* Ru adatom on bare GaAs(110), reactive adsorption included: rev-vdW-DF2 (remark: the same calculation in r2SCAN+rVV10 missed its lab check; it reacts with the surface, and a lower structure may well be missing) energy released on adsorbing a free atom from vacuum (positive if exothermic) 4.76 eV
* isolated Au atom on TiN(111) precovered with 1 ML of NH at the next-layer N positions, without surface reaction: DFT-PBEsol (remark: the same calculation in r2SCAN+rVV10 missed its lab check; an idealized termination) energy released on adsorbing a free atom from vacuum (positive if exothermic) 1.72 eV
* one adsorbed Ir atom on an Ta(110) substrate, without surface reaction: r²SCAN+rVV10 (remark: this method missed its lab check) energy released on adsorbing a free atom from vacuum (positive if exothermic) 8.43 eV
* In adatom on bare MgO(100), without surface reaction: r²SCAN+rVV10 (remark: this method missed its lab check) energy released on adsorbing a free atom from vacuum (positive if exothermic) 0.89 eV
* single Ni adatom on Si(111), with one CH3 on each top Si atom, without surface reaction: r²SCAN+rVV10 (remark: this method missed its lab check; an atom lies within the surface) energy released on adsorbing a free atom from vacuum (positive if exothermic) 4.04 eV
* single Mo adatom on θ-TaN(0001), with a full layer of NH in the places of the next N, without surface reaction: r²SCAN+rVV10 (remark: this method missed its lab check; rests on an intact structure that is metastable against reacting with the surface; the program warned about an electronic state; the slab's magnetism may be an artefact; an idealized termination) energy released on adsorbing a free atom from vacuum (positive if exothermic) 2.76 eV
* a single Ni adatom on graphene, unreacted with the surface: r²SCAN+rVV10 (remark: this method missed its lab check) energy released on adsorbing a free atom from vacuum (positive if exothermic) 1.19 eV
* isolated Bi adatom on single-layer MoS2, without surface reaction: DFT-PBEsol (remark: the same calculation in r2SCAN+rVV10 missed its lab check) energy released on adsorbing a free atom from vacuum (positive if exothermic) 0.33 eV
* a single Zn adatom on bare monoclinic HfO2(-111), unreacted with the surface: rev-vdW-DF2 (remark: the same calculation in r2SCAN+rVV10 missed its lab check) energy released on adsorbing a free atom from vacuum (positive if exothermic) 0.26 eV
* Ta adatom on bare TaC(100), without surface reaction: RPBE (remark: the same calculation in r2SCAN+rVV10 missed its lab check) energy released on adsorbing a free atom from vacuum (positive if exothermic) 4.49 eV
* a single Au adatom on bare β-Si3N4(0001), unreacted with the surface: r²SCAN+rVV10 (remark: this method missed its lab check; the surface is metastable, as it has a lower form) energy released on adsorbing a free atom from vacuum (positive if exothermic) 2.78 eV
* single Ir adatom on Ru(0001), with a quarter layer of O in hcp hollows (2×2), reactive adsorption included: DFT-PBEsol (remark: the same calculation in r2SCAN+rVV10 missed its lab check; it reacts with the surface, and a lower structure may well be missing) energy released on adsorbing a free atom from vacuum (positive if exothermic) 5.75 eV